First-principles data

With r2SCAN+rVV10, we obtain for hexafluorobutadiene adsorbed on hydroxylated bixbyite In2O3(111), with 3.4 bridging OH per nm² (molecular adsorption, coverage 0.56 nm⁻²) (remark: electrons probably enter the slab's conduction band, so it's sensitive to the cell and method; a lower structure may have been missed; a bond of the surface opens) an E$_{ads}$,nl (nonlocal dispersion part of the adsorption energy) of -0.63 eV.

Calculations on SiH2I2 adsorbed on bare Pt(111) (coverage 0.94 per nm², reacted: split into SiH (on Pt), H (on Pt) and 2 × I (on Pt), 1 Si-H and 2 I-Si bonds opened) with r2SCAN+rVV10 yield an E$_{ads}$,nl (nonlocal dispersion part of the adsorption energy) of -0.84 eV.